First-principles data

With HSE06 hybrid DFT, we obtain for AgAcOSe (P4/nmm) a calculated band gap of 1.9 eV. Calculations on intermetallic Nb2PtPd3 (Pmm2) with r2SCAN meta-GGA yield a volume of 16 Å³ per atom. Calculations on beta-nickel monoaluminide with LAK yield a density of states within about 0.4 eV of the Fermi level of 0.457 states/eV per atom. With DFT (PBEsol), we obtain for SnSi3 (Cmcm) (-1.5% biaxial strain in the (100) plane) a lattice constant a of 8.265 Å, a lattice constant b of 11.35 Å, a lattice constant c of 3.865 Å, a density of 3.718 g/cm³, a mean distance to the nearest neighbour of 2.411 Å and a shortest distance from Si to its first shell of neighbours of 2.354 Å. With DFT (PBEsol), we obtain for intermetallic Pt2Zn5Au (I4/mmm) a formation energy of -0.3 eV per atom. Calculations on Al3P2Sb (P3m1) (under uniaxial strain of -2.4% in the [11-20] direction) with r2SCAN0 yield a calculated band gap of 1.3 eV. With HSE06 hybrid DFT, we obtain for VTaSi2SbP (P4mm) a calculated band gap of 0.0 eV. With PET-OMat-S (machine-learned potential), we obtain for the rubidium thallium sulfide RbTlS2 (P-6m2) a bulk modulus of 16 GPa. Calculations on BSi2As (I-42d) (+1.5% biaxial strain in the (001) plane) with PET-MAD-S 1.6+D3(BJ) (machine-learned potential) yield an energy relative to the unstrained cell of 4.159 meV/atom and a mean in-plane stress, positive in tension of 2.751 GPa. Calculations on intermetallic WAg5 (R32) with vdW-DF-cx (remark: doubtful: the cells may be in different spin or electronic states, so their differences needn't come from the stated change) yield a density of states within about 0.2 eV of the Fermi level of 0.996 states/eV per atom. Calculations on intermetallic YNi4Ga (Cmmm) with PET-OMat-S (machine-learned potential) yield a volume of 14 Å³ per atom. With DFT (PBEsol), we obtain for the potassium copper iodide KCuI2 (I-42d) (remark: doubtful: it relaxed to a cell whose proportions differ from the given one's by over 8%) an elastic constant C44 of 7.34 GPa. With DFT (PBEsol), we obtain for rhombohedral tetraaluminium tricarbide (+1.12% [1-100]/[0001] shear strain) a lowest optical phonon at the zone centre (negative if imaginary) of 166.6 cm⁻¹, a mean electronic relative permittivity of 8.098 and a long-wavelength refractive index (mean over directions) of 2.846. As measured, unstrained Al4C3 (R-3m) has a refractive index of 2.7 (at 589 nm, single value). With HSE06 hybrid DFT, we obtain for the lanthanum iridium germanide La2Ir3Ge (R-3m) a lowest optical phonon at the zone centre (negative if imaginary) of 34.74 cm⁻¹. Calculations on NaAlPH (P63mc) (at 2.5 GPa) with r2SCAN+D3(BJ) yield a calculated band gap of 2.6 eV. Calculations on Al5InP4As2 (P3m1) with DFT (PBEsol) yield an elastic constant C13 of 42.49 GPa, an elastic constant C33 of 151.4 GPa, an elastic constant C44 of 35.02 GPa, a Poisson's ratio (Hill average) of 0.279, a Vickers hardness (empirical estimate) of 6.097 GPa and a longitudinal speed of sound in a polycrystal of 6.325 km/s. Calculations on ZnBe3S2Se2 (R3m) (-4.5% biaxial strain parallel to (0001)) with TM yield an energy relative to the unstrained cell of 41.22 meV/atom and a mean in-plane stress, positive in tension of -9.348 GPa. Calculations on Cd4Se3Te (Cmmm) with DFT-LDA yield a volume of 23 Å³ per atom. With WC, we obtain for the scandium indium aluminum nitride ScIn2AlN4 (Cmmm) (remark: doubtful) a hole mass (harmonic mean over directions) of 0.453 m_e. Calculations on strontium metatantalate (P4/mmm) with r2SCAN meta-GGA yield a lowest optical phonon at the zone centre (negative if imaginary) of 65.18 cm⁻¹, a mean electronic relative permittivity of 4.707, a mean lattice thermal conductivity at 300 K of 8.575 W/(m K), a lattice thermal conductivity across the c axis at 300 K of 9.956 W/(m K), a mean lattice thermal conductivity at 300 K with a single isotope of each element of 8.582 W/(m K) and a long-wavelength refractive index (mean over directions) of 2.170. With PET-OMat-S (machine-learned potential), we obtain for V2Zr2CN3 (Cmmm) a volume of 11 Å³ per atom. Calculations on intermetallic BaPdInGa (R3m) with HSE06 hybrid DFT yield a bulk modulus of 48 GPa. With r2SCAN meta-GGA, we obtain for NbNiCuAl (P63mc) (on the lattice of ZrNiCuAl) a resistivity from phonons at 300 K (in the basal plane) of 124.6 μΩ cm, a resistivity from phonons at 300 K (along c) of 187.8 μΩ cm, an electron-phonon coupling constant λ of 0.757 and an electrons' mean free path at 300 K of 1.578 nm. Calculations on Pb2Be2P3Sb (C2) with PET-OMat-S (machine-learned potential) (remark: without LO-TO splitting) yield a highest zone-center phonon frequency of 551 cm⁻¹. Calculations on Zr3HfC2As2 (P3m1) with HSE06 hybrid DFT (remark: doubtful: it includes the strain energy of another functional's geometry) yield a formation energy of -1.1 eV per atom. With HSE06 hybrid DFT, we obtain for the yttrium gallium telluride Y2GaTe (R-3m) a calculated band gap of 0.0 eV. Calculations on Sc2AsPSe6Te2 (P1) with PET-OMat-S (machine-learned potential) yield a shear modulus (Hill average) of 13.07 GPa, a Young's modulus (Hill average) of 32.60 GPa, a Poisson's ratio (Hill average) of 0.247, a longitudinal speed of sound in a polycrystal of 3.009 km/s, a transverse speed of sound in a polycrystal of 1.744 km/s and an elastic Debye temperature of 185.9 K. Calculations on Ga2Cs2As2O (C2/m) with SevenNet-l3i5 (machine-learned potential) yield a lowest optical phonon at the zone centre (negative if imaginary) of 40.56 cm⁻¹. With r2SCAN meta-GGA, we obtain for Y3Ni2Au (P4/mmm) a formation energy of -0.5 eV per atom. With PET-MAD-S 1.6 (machine-learned potential), we obtain for the silver titanium fluoride Ag3TiF7 (R3m) (under uniaxial strain of -1% in the [11-20] direction) a volume of 13 Å³ per atom. With r2SCAN meta-GGA, we obtain for calcium indium oxide (Cmcm) a density of 6.261 g/cm³, a mean distance to the nearest neighbour of 2.168 Å, a lattice constant a of 3.202 Å, a lattice constant b of 10.57 Å, a lattice constant c of 10.46 Å and a mean distance from the In site to its 6 nearest neighbours of 2.203 Å. Calculations on the hafnium titanium tin oxide HfTiSnO6 (P312) (at p = 4.5 GPa) with LDA+U yield a mean electronic relative permittivity of 5.331, a long-wavelength refractive index (mean over directions) of 2.309 and a birefringence (extraordinary less ordinary index) of -0.218.